Calculated properties

| Formula | Space group | Case | Method | Remark | Result |
|---|---|---|---|---|---|
| m-hafnia | - | defect pair of O-site S and Hf-site Sc, in its lowest form at each charge | HSE | not checked against measurements | relaxation volume for q = +3, EF at the VBM 6.4 Å³; relaxation volume for q = +3, EF at the CBM 6.6 Å³; formation energy shift per percent of tensile biaxial (001) strain, q = +3, at EF = EV -210 meV/%; first derivative of the defect formation energy with respect to tensile strain, [100] uniaxial stress, q = +3, Fermi level pinned at the top of the valence band 14 meV/% |
| wurtzite GaN | P63mc | Be on Ga's site next to P on N's site, in its lowest form at each charge | r²SCAN | not checked against measurements | relaxation volume for q = -1, EF at the VBM 6.9 Å³; relaxation volume for q = -1, EF at the CBM 1.2 Å³; formation energy shift per percent of tensile biaxial (001) strain, q = -1, at EF = EV -100 meV/%; strain sensitivity of the defect formation energy under [100] uniaxial tensile stress, signed minimum over orientations (q = -1, Fermi level at VBM) -44 meV/%; maximum strain derivative of the defect formation energy over orientations, uniaxial tension along [100], charge state -1, Fermi level at the VBM -14 meV/% |
| diamond cubic silicon | No. 227 | defect pair of a substitutional As dopant and a substitutional Pt dopant, in its lowest form at each charge | HSE | the spin is unsure | relaxation volume for q = -1, EF at the VBM 0.4 Å³; relaxation volume for q = -1, EF at the CBM 3.2 Å³; lowest (most negative or least positive) strain derivative of the formation energy among defect orientations, (001) biaxial tension, charge state -1, Fermi level at the valence band maximum -111 meV/%; biaxial strain coefficient of the defect formation energy ((001) plane, tensile positive), highest value over all orientations, charge state -1, Fermi energy at the valence-band edge 51 meV/%; strain sensitivity of the defect formation energy under [110] uniaxial tensile stress, signed minimum over orientations (q = -1, Fermi level at VBM) -66 meV/%; maximum strain derivative of the defect formation energy over orientations, uniaxial tension along [110], charge state -1, Fermi level at the VBM 77 meV/% |
| zinc blende boron arsenide | - | C interstitial defect, in the lowest form on its migration path | GGA-PBEsol | not checked against measurements | relaxation volume for q = -2, EF at the VBM 10.5 Å³; relaxation volume for q = -2, EF at the CBM 12.8 Å³ |
| rhombohedral LaAlO3 | R-3c | Hf on Al's site next to N on O's site, in its lowest form at each charge | HSE | rough, as the host's stress is far from linear; not checked against measurements | relaxation volume for q = +2, EF at the VBM 19.2 Å³; relaxation volume for q = +2, EF at the CBM 16.3 Å³; formation energy shift per percent of tensile biaxial (001) strain, q = +2, at EF = EV -452 meV/%; strain sensitivity of the defect formation energy under [100] uniaxial tensile stress, signed minimum over orientations (q = +2, Fermi level at VBM) -168 meV/%; maximum strain derivative of the defect formation energy over orientations, uniaxial tension along [100], charge state +2, Fermi level at the VBM -41 meV/% |
| zinc blende indium phosphide | - | In-site Sb, in its lowest form at each charge | r²SCAN | - | relaxation volume for q = +2, EF at the VBM 6.5 Å³; relaxation volume for q = +2, EF at the CBM 33.9 Å³; formation energy shift per percent of tensile biaxial (001) strain, q = +2, at EF = EV -25 meV/%; first derivative of the defect formation energy with respect to tensile strain, [110] uniaxial stress, q = +2, Fermi level pinned at the top of the valence band -13 meV/% |
| ZB gallium arsenide | - | Cr interstitial defect, in the lowest form on its migration path | HSE | the same calculation in r2SCAN missed its lab check | relaxation volume for q = +1, EF at the VBM 14.0 Å³; relaxation volume for q = +1, EF at the CBM 32.8 Å³ |
| sapphire (aluminum oxide) | - | Ir interstitial defect, in its lowest form at each charge | r²SCAN | not checked against measurements | relaxation volume for q = +2, EF at the VBM 19.6 Å³; relaxation volume for q = +2, EF at the CBM 35.5 Å³ |
| ordered Hf0.5Zr0.5O2 | No. 7 | defect pair of Hf-site Al and Hf-site W, an ordered alloy, in its lowest form at each charge | r²SCAN | not checked against measurements | relaxation volume for q = +1, EF at the VBM -7.3 Å³; relaxation volume for q = +1, EF at the CBM -5.2 Å³; formation energy shift per percent of tensile biaxial (001) strain, q = +1, at EF = EV 86 meV/%; first derivative of the defect formation energy with respect to tensile strain, [100] uniaxial stress, q = +1, Fermi level pinned at the top of the valence band -45 meV/% |
| cubic magnesium oxide | No. 225 | defect pair of Mg-site Ga and Mg-site Ga, in its lowest form at each charge | HSE | the pair may not be bound; not checked against measurements | relaxation volume for q = +2, EF at the VBM 0.3 Å³; relaxation volume for q = +2, EF at the CBM 21.0 Å³; lowest (most negative or least positive) strain derivative of the formation energy among defect orientations, (001) biaxial tension, charge state +2, Fermi level at the valence band maximum -10 meV/%; biaxial strain coefficient of the defect formation energy ((001) plane, tensile positive), highest value over all orientations, charge state +2, Fermi energy at the valence-band edge -2 meV/%; strain sensitivity of the defect formation energy under [110] uniaxial tensile stress, signed minimum over orientations (q = +2, Fermi level at VBM) -8 meV/%; maximum strain derivative of the defect formation energy over orientations, uniaxial tension along [110], charge state +2, Fermi level at the VBM -1 meV/% |
| rutile GeO2 | P42/mnm | interstitial Co, in the lowest form on its migration path | r²SCAN | a rival form or path lies close; not checked against measurements | relaxation volume for q = +3, EF at the VBM 15.3 Å³; relaxation volume for q = +3, EF at the CBM 40.0 Å³ |
| cubic Al2Y | No. 227 | defect pair of an O interstitial defect and the Al vacancy | r²SCAN | - | point-defect relaxation volume from a 192-site supercell calculation 2.9 Å³; minimum interatomic distance between the defect atom and Al 1.80 angstrom; separation between the O defect and the vacancy center 1.75 angstrom; Bader charge of the O defect atom -1.58 e |
| alpha-quartz silica | - | defect pair of Si-site As and O-site S, in its lowest form at each charge | DD-r²SCAN | not checked against measurements | relaxation volume for q = +1, EF at the VBM 15.2 Å³; relaxation volume for q = +1, EF at the CBM 35.8 Å³; formation energy shift per percent of tensile biaxial (001) strain, q = +1, at EF = EV -58 meV/%; strain sensitivity of the defect formation energy under [100] uniaxial tensile stress, signed minimum over orientations (q = +1, Fermi level at VBM) -52 meV/%; maximum strain derivative of the defect formation energy over orientations, uniaxial tension along [100], charge state +1, Fermi level at the VBM 0 meV/% |
| wurtzite aluminum nitride | - | defect pair of Al-site Be and Al-site Mg, in its lowest form at each charge | DD-r²SCAN | not checked against measurements | Ω_rel at q = 0 4.0 Å³; dE_f/dε for biaxial strain in the (001) plane, tension positive, q = 0 -45 meV/%; dE_f/dε for uniaxial stress ∥ [100] (ε > 0 in tension, q = 0, min. over orientations) -34 meV/%; rate of change of the formation energy with uniaxial-stress tensile strain along [100], q = 0, highest value over orientations 4 meV/% |
| α-cobalt | - | In–vacancy pair, in the lowest form on its migration path | GGA-PBEsol | a rival form or path lies close; the same calculation in RPBE missed its lab check | relaxation volume ΔV_rel 4.4 Å³ |
| 3C-gallium phosphide | - | Ga-site Ir, in its lowest form at each charge | DD-r²SCAN | the spin is unsure; not checked against measurements | Ω_rel at q = 0 -4.9 Å³; minimum dE_f/dε over defect orientations for biaxial tensile strain in the (001) plane, charge state 0 -50 meV/%; (dE_f/dε_∥)_max over orientations, (001) biaxial strain, tension positive, q = 0 72 meV/%; dE_f/dε for uniaxial stress ∥ [110] (ε > 0 in tension, q = 0, min. over orientations) -94 meV/%; rate of change of the formation energy with uniaxial-stress tensile strain along [110], q = 0, highest value over orientations 45 meV/% |
| tetragonal dititanium nitride | No. 136 | B interstitial defect, most stable site, B next to 6 Ti and 2 N | r²SCAN | rough, from a coarse k-mesh | relaxation volume ΔV_rel 5.3 Å³ |
| Mo3Si | Pm-3n | B migration by the interstitial mechanism, at the highest saddle for diffusion in three dimensions, B next to 1 Si and 4 Mo | r²SCAN | rough, from a coarse k-mesh | relaxation volume ΔV_rel 10.6 Å³ |
| baddeleyite (zirconium dioxide) | - | defect pair of Zr-site Ga and Zr-site Nb, in its lowest form at each charge | HSE | not checked against measurements | Ω_rel at q = 0 -6.3 Å³; dE_f/dε for biaxial strain in the (001) plane, tension positive, q = 0 210 meV/%; strain derivative of the defect formation energy under uniaxial tension along [100], charge state 0 51 meV/% |
| MoN | Pnma | Cl migration by the interstitial mechanism, at rest Cl takes a site of N and pushes that atom out, at the highest saddle for diffusion along [010], Cl next to 4 Mo and 4 N, host Mo displaced off the lattice sites | r²SCAN | rough, from a coarse k-mesh | relaxation volume ΔV_rel 25.7 Å³ |
| 4H-silicon carbide | - | defect pair of Si-site Al and a native C interstitial, in its lowest form at each charge | r²SCAN | not checked against measurements | Ω_rel at q = 0 14.1 Å³; dE_f/dε for biaxial strain in the (001) plane, tension positive, q = 0 -441 meV/%; dE_f/dε for uniaxial stress ∥ [100] (ε > 0 in tension, q = 0, min. over orientations) -306 meV/%; rate of change of the formation energy with uniaxial-stress tensile strain along [100], q = 0, highest value over orientations -111 meV/% |